{"compound": "WMo2", "space_group": "I4/mmm", "system": "(110) surface, 8.9 Å film", "method": "EAM (force field)", "surface energy [J/m2]": 2.32}
{"compound": "CrSi2-type TaGe2(0001) surface", "system": "9.0 Å thin film", "method": "PET-OMat-S (machine-learned potential)", "surface energy [J/m2]": 1.50}
{"compound": "rhombohedral TaNbC2(10-10) surface", "space_group": "R-3m", "system": "4.5 Å thin film", "method": "PET-MAD-S 1.6 (machine-learned potential)", "surface energy [J/m2]": 3.80}
{"compound": "hexagonal TiSiC2(11-20) surface", "space_group": "P63mc", "system": "8.1 Å thin film", "method": "PET-OMat-S+D3(BJ) (machine-learned potential)", "surface energy [J/m2]": 2.26}